Relaxed structures from a DFT study of C on Al's site at the threading edge (a-type) dislocation in AlN (P63mc)

They can include metastable forms and reference structures, such as a clean host or a free molecule. Learned potentials proposed many of the starting structures, and made any amorphous part.

The defect in the perfect supercell (Al335CN336, charge -1), relaxed in r2SCAN:
672
Lattice="17.088 -18.8346 0 20.1949 18.8346 0 0 0 9.9566" pbc="T T T"
Al 15.49 -14.504 0.047
Al 34.285 1.909 0.047
C 16.273 -16.57 0.266
N 16.945 -16.958 1.637
N 1.548 -0.908 1.837
N 4.664 -0.897 1.85
N 3.116 1.806 1.837
N 18.623 -14.372 1.878
N 21.748 -14.353 1.871
N 15.494 -14.315 1.935
N 10.86 -11.652 1.891
N 13.968 -11.652 1.893
N 17.082 -11.668 1.895
N 20.184 -11.677 1.882
N 23.299 -11.664 1.881
N 9.315 -8.966 1.886
N 12.424 -8.968 1.889
N 15.534 -8.976 1.892
N 18.639 -8.979 1.889
N 21.742 -8.98 1.886
N 24.853 -8.971 1.885
N 7.767 -6.278 1.88
N 10.875 -6.279 1.884
N 13.983 -6.283 1.888
N 17.089 -6.285 1.889
N 20.193 -6.287 1.888
N 23.299 -6.285 1.888
N 26.409 -6.278 1.888
N 29.518 -6.272 1.887
N 6.217 -3.588 1.87
N 9.325 -3.588 1.878
N 12.432 -3.59 1.883
N 15.538 -3.592 1.887
N 18.643 -3.593 1.888
N 21.748 -3.593 1.889
N 24.855 -3.591 1.889
N 27.964 -3.586 1.89
N 31.073 -3.579 1.889
N 7.773 -0.897 1.87
N 10.88 -0.898 1.879
N 13.985 -0.899 1.884
N 17.091 -0.9 1.887
N 20.196 -0.901 1.888
N 23.301 -0.9 1.889
N 26.408 -0.898 1.891
N 29.517 -0.893 1.893
N 32.624 -0.887 1.895
N 35.738 -0.868 1.878
N 6.223 1.795 1.868
N 9.329 1.795 1.876
N 12.433 1.795 1.882
N 15.538 1.794 1.885
N 18.642 1.793 1.887
N 21.747 1.792 1.888
N 24.852 1.792 1.89
N 27.955 1.795 1.891
N 31.053 1.8 1.894
N 34.124 1.811 1.935
N 7.771 4.485 1.876
N 10.878 4.487 1.881
N 13.984 4.487 1.884
N 17.088 4.486 1.885
N 20.193 4.485 1.887
N 23.297 4.484 1.888
N 26.399 4.486 1.889
N 29.5 4.49 1.892
N 32.6 4.496 1.895
N 9.322 7.177 1.882
N 12.43 7.18 1.884
N 15.535 7.18 1.885
N 18.64 7.179 1.885
N 21.744 7.177 1.885
N 24.849 7.176 1.886
N 27.952 7.178 1.888
N 10.875 9.869 1.886
N 13.983 9.874 1.885
N 17.088 9.873 1.884
N 20.193 9.87 1.882
N 23.298 9.867 1.882
N 26.405 9.866 1.883
N 15.538 12.57 1.885
N 18.642 12.565 1.881
N 21.747 12.558 1.876
N 24.855 12.555 1.877
N 23.305 15.243 1.868
N 17.095 15.268 1.882
N 20.196 15.253 1.871
Al 1.499 0.93 2.249
Al 3.102 -1.782 2.436
Al 4.651 0.898 2.436
Al 20.188 -15.257 2.452
Al 13.958 -15.234 2.509
Al 17.044 -15.227 2.455
Al 18.629 -12.58 2.471
Al 21.742 -12.568 2.467
Al 12.417 -12.549 2.481
Al 15.518 -12.545 2.491
Al 10.869 -9.862 2.478
Al 13.975 -9.868 2.481
Al 17.086 -9.881 2.479
Al 20.188 -9.886 2.474
Al 23.299 -9.874 2.473
Al 26.409 -9.866 2.473
Al 9.319 -7.173 2.473
Al 12.427 -7.178 2.476
Al 15.535 -7.185 2.478
Al 18.64 -7.188 2.478
Al 21.746 -7.187 2.476
Al 24.855 -7.179 2.476
Al 27.966 -7.171 2.476
Al 4.66 -4.48 2.461
Al 7.766 -4.481 2.465
Al 10.875 -4.485 2.471
Al 13.983 -4.49 2.475
Al 17.089 -4.493 2.477
Al 20.195 -4.494 2.477
Al 23.302 -4.491 2.477
Al 26.412 -4.484 2.478
Al 29.523 -4.476 2.478
Al 6.21 -1.789 2.451
Al 9.321 -1.793 2.465
Al 12.429 -1.796 2.471
Al 15.536 -1.798 2.475
Al 18.642 -1.8 2.477
Al 21.749 -1.799 2.478
Al 24.857 -1.796 2.479
Al 27.967 -1.791 2.48
Al 31.078 -1.784 2.48
Al 34.189 -1.769 2.471
Al 7.768 0.897 2.46
Al 10.877 0.896 2.468
Al 13.983 0.895 2.473
Al 17.089 0.894 2.475
Al 20.195 0.894 2.477
Al 23.301 0.894 2.478
Al 26.407 0.897 2.48
Al 29.513 0.902 2.482
Al 32.603 0.905 2.492
Al 35.689 0.926 2.455
Al 6.211 3.584 2.459
Al 9.321 3.587 2.466
Al 12.429 3.589 2.471
Al 15.535 3.588 2.474
Al 18.64 3.587 2.475
Al 21.745 3.587 2.477
Al 24.85 3.587 2.478
Al 27.955 3.589 2.481
Al 31.056 3.591 2.481
Al 7.765 6.276 2.469
Al 10.875 6.28 2.471
Al 13.982 6.282 2.473
Al 17.087 6.282 2.474
Al 20.192 6.281 2.475
Al 23.297 6.28 2.475
Al 26.403 6.28 2.477
Al 29.507 6.282 2.48
Al 12.43 8.975 2.474
Al 15.536 8.976 2.474
Al 18.64 8.975 2.473
Al 21.746 8.973 2.472
Al 24.851 8.972 2.473
Al 27.958 8.972 2.475
Al 13.987 11.671 2.474
Al 17.091 11.671 2.472
Al 20.195 11.668 2.469
Al 23.3 11.664 2.467
Al 26.407 11.662 2.47
Al 15.546 14.368 2.474
Al 18.646 14.365 2.467
Al 21.749 14.359 2.459
Al 20.199 17.055 2.452
N 1.518 0.919 4.224
N 17.078 -15.256 4.346
N 3.108 -1.788 4.335
N 4.659 0.896 4.334
N 35.732 0.912 4.346
N 13.965 -15.238 4.402
N 20.189 -15.241 4.35
N 15.527 -12.555 4.392
N 18.632 -12.571 4.376
N 21.746 -12.56 4.368
N 12.418 -12.548 4.38
N 10.869 -9.862 4.378
N 13.978 -9.869 4.383
N 17.086 -9.876 4.381
N 20.191 -9.879 4.376
N 23.301 -9.87 4.374
N 26.411 -9.864 4.374
N 9.32 -7.173 4.373
N 12.428 -7.177 4.377
N 15.535 -7.182 4.379
N 18.641 -7.185 4.378
N 21.747 -7.184 4.377
N 24.856 -7.177 4.376
N 27.966 -7.171 4.376
N 4.662 -4.483 4.359
N 7.769 -4.484 4.365
N 10.877 -4.486 4.371
N 13.984 -4.489 4.375
N 17.09 -4.492 4.377
N 20.196 -4.492 4.378
N 23.302 -4.49 4.378
N 26.411 -4.484 4.378
N 29.521 -4.478 4.378
N 6.217 -1.793 4.353
N 9.325 -1.794 4.365
N 12.432 -1.796 4.371
N 15.537 -1.798 4.375
N 18.643 -1.799 4.377
N 21.749 -1.799 4.378
N 24.856 -1.796 4.379
N 27.964 -1.791 4.381
N 31.074 -1.786 4.382
N 34.183 -1.776 4.376
N 7.772 0.897 4.359
N 10.879 0.896 4.368
N 13.985 0.895 4.373
N 17.089 0.894 4.375
N 20.194 0.893 4.377
N 23.3 0.894 4.378
N 26.406 0.896 4.38
N 29.513 0.901 4.384
N 32.615 0.903 4.393
N 6.215 3.588 4.358
N 9.324 3.589 4.366
N 12.431 3.589 4.371
N 15.536 3.588 4.374
N 18.64 3.586 4.376
N 21.745 3.586 4.377
N 24.849 3.586 4.378
N 27.953 3.588 4.38
N 31.055 3.59 4.38
N 7.768 6.278 4.369
N 10.877 6.281 4.372
N 13.983 6.281 4.373
N 17.087 6.28 4.374
N 20.192 6.279 4.375
N 23.297 6.278 4.375
N 26.402 6.279 4.377
N 29.507 6.281 4.379
N 12.431 8.974 4.374
N 15.535 8.974 4.374
N 18.64 8.972 4.373
N 21.745 8.971 4.372
N 24.851 8.97 4.373
N 27.958 8.971 4.375
N 13.986 11.668 4.375
N 17.089 11.667 4.373
N 20.193 11.664 4.369
N 23.3 11.661 4.367
N 26.408 11.661 4.369
N 15.542 14.363 4.376
N 18.642 14.359 4.368
N 21.747 14.354 4.358
N 20.186 17.047 4.35
Al 17.099 -17.046 4.937
Al 21.741 -14.361 4.95
Al 6.213 -3.583 4.949
Al 1.549 -0.867 4.896
Al 4.656 -0.892 4.934
Al 7.766 -0.896 4.948
Al 3.081 1.784 4.896
Al 6.206 1.79 4.941
Al 20.199 15.263 4.95
Al 23.3 15.26 4.941
Al 15.535 -14.358 4.972
Al 18.627 -14.372 4.962
Al 10.868 -11.657 4.969
Al 13.978 -11.666 4.98
Al 17.082 -11.674 4.977
Al 20.185 -11.679 4.965
Al 23.297 -11.667 4.96
Al 9.317 -8.967 4.965
Al 12.427 -8.973 4.969
Al 15.534 -8.98 4.97
Al 18.638 -8.983 4.968
Al 21.743 -8.982 4.965
Al 24.853 -8.973 4.963
Al 7.766 -6.275 4.958
Al 10.874 -6.28 4.963
Al 13.982 -6.285 4.966
Al 17.088 -6.288 4.967
Al 20.193 -6.289 4.967
Al 23.3 -6.286 4.966
Al 26.41 -6.278 4.966
Al 29.52 -6.271 4.966
Al 9.321 -3.587 4.956
Al 12.429 -3.591 4.962
Al 15.536 -3.594 4.965
Al 18.642 -3.595 4.966
Al 21.748 -3.594 4.967
Al 24.856 -3.591 4.968
Al 27.966 -3.584 4.968
Al 31.076 -3.576 4.968
Al 10.875 -0.898 4.957
Al 13.983 -0.9 4.962
Al 17.089 -0.901 4.965
Al 20.195 -0.901 4.966
Al 23.302 -0.9 4.968
Al 26.411 -0.897 4.969
Al 29.521 -0.892 4.972
Al 32.63 -0.884 4.978
Al 35.74 -0.872 4.962
Al 9.32 1.793 4.954
Al 12.429 1.794 4.96
Al 15.536 1.793 4.963
Al 18.642 1.792 4.965
Al 21.748 1.792 4.967
Al 24.854 1.793 4.968
Al 27.962 1.795 4.971
Al 31.071 1.799 4.981
Al 34.182 1.797 4.972
Al 7.764 4.481 4.954
Al 10.874 4.485 4.959
Al 13.982 4.486 4.962
Al 17.088 4.486 4.964
Al 20.193 4.486 4.965
Al 23.298 4.485 4.966
Al 26.404 4.485 4.968
Al 29.508 4.487 4.97
Al 32.608 4.492 4.969
Al 9.319 7.174 4.96
Al 12.428 7.179 4.962
Al 15.535 7.181 4.963
Al 18.64 7.18 4.963
Al 21.745 7.179 4.963
Al 24.851 7.178 4.964
Al 27.957 7.177 4.966
Al 10.875 9.869 4.964
Al 13.983 9.874 4.963
Al 17.089 9.875 4.962
Al 20.194 9.873 4.96
Al 23.299 9.871 4.96
Al 26.405 9.869 4.962
Al 15.54 12.571 4.964
Al 18.644 12.569 4.959
Al 21.748 12.566 4.954
Al 24.854 12.562 4.954
Al 17.097 15.268 4.964
N 17.127 -17.063 6.814
N 21.748 -14.357 6.848
N 6.218 -3.589 6.848
N 1.563 -0.9 6.791
N 4.669 -0.9 6.833
N 7.775 -0.898 6.848
N 3.117 1.789 6.791
N 6.224 1.793 6.837
N 23.307 15.244 6.837
N 20.199 15.255 6.848
N 15.549 -14.379 6.871
N 18.619 -14.382 6.873
N 10.865 -11.655 6.867
N 13.982 -11.675 6.88
N 17.082 -11.679 6.877
N 20.182 -11.681 6.867
N 23.298 -11.665 6.86
N 9.317 -8.967 6.864
N 12.429 -8.975 6.869
N 15.535 -8.98 6.871
N 18.637 -8.983 6.869
N 21.741 -8.981 6.866
N 24.853 -8.972 6.864
N 7.768 -6.278 6.858
N 10.877 -6.281 6.863
N 13.984 -6.285 6.866
N 17.089 -6.287 6.868
N 20.193 -6.288 6.867
N 23.299 -6.285 6.867
N 26.409 -6.278 6.866
N 29.518 -6.271 6.866
N 9.326 -3.589 6.856
N 12.432 -3.591 6.862
N 15.538 -3.593 6.865
N 18.643 -3.594 6.867
N 21.748 -3.594 6.867
N 24.855 -3.591 6.868
N 27.965 -3.585 6.869
N 31.075 -3.575 6.869
N 10.88 -0.898 6.857
N 13.986 -0.899 6.862
N 17.091 -0.9 6.865
N 20.196 -0.901 6.867
N 23.302 -0.9 6.868
N 26.41 -0.898 6.87
N 29.521 -0.892 6.872
N 32.634 -0.881 6.877
N 35.744 -0.86 6.873
N 9.329 1.795 6.853
N 12.433 1.795 6.859
N 15.538 1.794 6.863
N 18.642 1.793 6.865
N 21.748 1.792 6.867
N 24.854 1.792 6.869
N 27.964 1.794 6.872
N 31.079 1.799 6.88
N 34.206 1.795 6.872
N 7.771 4.484 6.853
N 10.878 4.487 6.859
N 13.984 4.487 6.862
N 17.088 4.486 6.864
N 20.193 4.485 6.865
N 23.297 4.484 6.866
N 26.402 4.485 6.867
N 29.505 4.488 6.868
N 32.601 4.495 6.856
N 9.322 7.176 6.861
N 12.43 7.18 6.862
N 15.535 7.181 6.863
N 18.64 7.179 6.863
N 21.745 7.177 6.863
N 24.85 7.176 6.864
N 27.954 7.177 6.866
N 10.875 9.87 6.864
N 13.983 9.875 6.864
N 17.088 9.874 6.863
N 20.193 9.87 6.86
N 23.299 9.867 6.86
N 26.405 9.866 6.861
N 15.539 12.572 6.865
N 18.642 12.567 6.859
N 21.748 12.559 6.854
N 24.856 12.555 6.853
N 17.097 15.271 6.867
Al 20.191 -15.275 7.429
Al 13.965 -15.238 7.444
Al 21.742 -12.572 7.448
Al 4.66 -4.481 7.438
Al 7.767 -4.483 7.444
Al 10.876 -4.487 7.449
Al 3.105 -1.786 7.424
Al 6.214 -1.791 7.435
Al 9.322 -1.794 7.444
Al 12.43 -1.797 7.449
Al 4.656 0.897 7.424
Al 7.768 0.897 7.437
Al 10.877 0.896 7.446
Al 6.212 3.581 7.437
Al 9.321 3.587 7.444
Al 12.429 3.588 7.449
Al 7.765 6.275 7.447
Al 10.875 6.28 7.449
Al 20.195 11.669 7.447
Al 23.301 11.665 7.445
Al 26.407 11.662 7.447
Al 18.65 14.368 7.448
Al 21.753 14.36 7.437
Al 20.217 17.062 7.429
Al 17.084 -15.328 7.485
Al 12.419 -12.557 7.462
Al 15.534 -12.597 7.483
Al 18.627 -12.596 7.462
Al 10.871 -9.865 7.457
Al 13.982 -9.882 7.462
Al 17.084 -9.891 7.463
Al 20.187 -9.889 7.456
Al 23.298 -9.875 7.452
Al 26.409 -9.866 7.452
Al 9.32 -7.174 7.451
Al 12.429 -7.182 7.455
Al 15.535 -7.189 7.457
Al 18.639 -7.192 7.457
Al 21.745 -7.188 7.455
Al 24.855 -7.179 7.455
Al 27.966 -7.17 7.454
Al 13.983 -4.492 7.453
Al 17.089 -4.494 7.455
Al 20.195 -4.495 7.456
Al 23.302 -4.491 7.456
Al 26.413 -4.484 7.456
Al 29.525 -4.474 7.457
Al 15.536 -1.799 7.453
Al 18.643 -1.8 7.455
Al 21.749 -1.799 7.456
Al 24.858 -1.796 7.457
Al 27.971 -1.789 7.459
Al 31.086 -1.777 7.463
Al 34.201 -1.76 7.462
Al 1.581 0.883 7.486
Al 13.983 0.895 7.451
Al 17.089 0.894 7.454
Al 20.195 0.893 7.455
Al 23.302 0.894 7.457
Al 26.412 0.897 7.459
Al 29.528 0.903 7.464
Al 32.656 0.917 7.483
Al 35.798 0.942 7.485
Al 15.535 3.588 7.452
Al 18.641 3.587 7.454
Al 21.746 3.587 7.455
Al 24.852 3.587 7.457
Al 27.958 3.589 7.459
Al 31.064 3.594 7.463
Al 13.982 6.282 7.452
Al 17.087 6.282 7.452
Al 20.192 6.281 7.453
Al 23.298 6.28 7.454
Al 26.404 6.279 7.455
Al 29.51 6.28 7.457
Al 12.43 8.975 7.452
Al 15.536 8.977 7.452
Al 18.641 8.976 7.451
Al 21.746 8.973 7.45
Al 24.852 8.972 7.451
Al 27.959 8.971 7.453
Al 13.987 11.672 7.454
Al 17.092 11.672 7.451
Al 15.548 14.372 7.455
N 20.212 -15.264 9.325
N 13.89 -15.195 9.31
N 21.746 -12.566 9.347
N 4.673 -4.501 9.337
N 7.773 -4.487 9.344
N 10.879 -4.488 9.349
N 3.143 -1.845 9.319
N 6.229 -1.8 9.333
N 9.33 -1.796 9.343
N 12.434 -1.798 9.35
N 1.747 0.787 9.282
N 4.726 0.895 9.319
N 7.793 0.896 9.337
N 10.886 0.896 9.346
N 6.227 3.59 9.337
N 9.329 3.59 9.345
N 12.433 3.589 9.349
N 7.77 6.28 9.347
N 10.878 6.282 9.35
N 20.192 11.662 9.347
N 23.302 11.657 9.345
N 26.411 11.655 9.347
N 21.752 14.343 9.337
N 18.647 14.362 9.346
N 20.218 17.038 9.325
N 17.045 -15.444 9.406
N 15.527 -12.628 9.379
N 18.616 -12.637 9.361
N 12.404 -12.54 9.36
N 10.867 -9.859 9.356
N 13.982 -9.883 9.36
N 17.084 -9.901 9.362
N 20.184 -9.897 9.356
N 23.3 -9.871 9.352
N 26.411 -9.863 9.352
N 9.321 -7.174 9.351
N 12.43 -7.182 9.355
N 15.537 -7.19 9.357
N 18.64 -7.194 9.357
N 21.745 -7.189 9.356
N 24.857 -7.177 9.355
N 27.967 -7.169 9.355
N 13.985 -4.492 9.354
N 17.09 -4.495 9.356
N 20.195 -4.495 9.356
N 23.303 -4.491 9.356
N 26.414 -4.483 9.357
N 29.527 -4.473 9.357
N 15.538 -1.799 9.353
N 18.643 -1.8 9.355
N 21.749 -1.8 9.357
N 24.858 -1.796 9.358
N 27.971 -1.789 9.359
N 31.095 -1.771 9.363
N 34.231 -1.729 9.361
N 13.987 0.895 9.351
N 17.09 0.894 9.354
N 20.195 0.893 9.355
N 23.301 0.893 9.357
N 26.41 0.896 9.358
N 29.527 0.904 9.362
N 32.678 0.94 9.379
N 35.878 1.034 9.405
N 15.536 3.588 9.352
N 18.64 3.586 9.354
N 21.744 3.585 9.355
N 24.848 3.586 9.356
N 27.949 3.588 9.358
N 31.041 3.598 9.36
N 13.983 6.282 9.352
N 17.087 6.28 9.353
N 20.191 6.278 9.353
N 23.296 6.278 9.354
N 26.401 6.278 9.355
N 29.503 6.283 9.357
N 12.432 8.976 9.353
N 15.536 8.975 9.352
N 18.639 8.972 9.351
N 21.744 8.97 9.35
N 24.852 8.968 9.351
N 27.958 8.97 9.353
N 13.989 11.673 9.354
N 17.09 11.669 9.351
N 15.554 14.378 9.355
Al 18.618 -14.473 9.942
Al 21.745 -14.367 9.925
Al 10.862 -11.651 9.948
Al 13.987 -11.692 9.947
Al 17.069 -11.718 9.95
Al 20.171 -11.707 9.938
Al 23.295 -11.669 9.937
Al 9.317 -8.966 9.943
Al 12.43 -8.979 9.945
Al 15.536 -8.991 9.948
Al 18.633 -8.996 9.946
Al 21.738 -8.99 9.942
Al 24.852 -8.973 9.942
Al 7.767 -6.277 9.936
Al 10.876 -6.282 9.94
Al 13.984 -6.288 9.944
Al 17.088 -6.292 9.945
Al 20.192 -6.293 9.945
Al 23.299 -6.288 9.944
Al 26.41 -6.278 9.944
Al 29.522 -6.267 9.944
Al 6.215 -3.587 9.926
Al 9.323 -3.589 9.934
Al 12.431 -3.592 9.94
Al 15.537 -3.595 9.943
Al 18.642 -3.596 9.944
Al 21.748 -3.596 9.945
Al 24.857 -3.591 9.945
Al 27.97 -3.582 9.946
Al 31.085 -3.566 9.946
Al 1.593 -0.89 9.885
Al 4.662 -0.895 9.901
Al 7.771 -0.897 9.925
Al 10.878 -0.898 9.935
Al 13.984 -0.9 9.94
Al 17.09 -0.902 9.943
Al 20.196 -0.902 9.945
Al 23.304 -0.901 9.946
Al 26.415 -0.897 9.947
Al 29.532 -0.888 9.949
Al 35.823 -0.813 9.942
Al 3.124 1.758 9.885
Al 6.236 1.792 9.923
Al 9.331 1.794 9.932
Al 12.433 1.794 9.938
Al 15.537 1.793 9.941
Al 18.642 1.792 9.943
Al 21.748 1.791 9.945
Al 24.856 1.792 9.946
Al 27.969 1.795 9.947
Al 31.098 1.804 9.948
Al 7.77 4.484 9.932
Al 10.877 4.487 9.937
Al 13.983 4.487 9.94
Al 17.088 4.487 9.942
Al 20.193 4.485 9.943
Al 23.298 4.484 9.944
Al 26.401 4.485 9.946
Al 29.5 4.488 9.949
Al 32.587 4.504 9.946
Al 9.32 7.176 9.939
Al 12.429 7.181 9.94
Al 15.535 7.181 9.941
Al 18.64 7.18 9.941
Al 21.745 7.178 9.942
Al 24.85 7.177 9.943
Al 27.955 7.178 9.945
Al 10.876 9.87 9.942
Al 13.985 9.878 9.941
Al 17.089 9.877 9.94
Al 20.193 9.872 9.939
Al 23.299 9.868 9.938
Al 26.406 9.866 9.94
Al 15.545 12.58 9.941
Al 18.644 12.572 9.937
Al 21.748 12.56 9.932
Al 24.858 12.552 9.933
Al 23.313 15.233 9.923
Al 17.114 15.294 9.937
Al 20.207 15.262 9.925
Al 32.661 -0.851 9.95
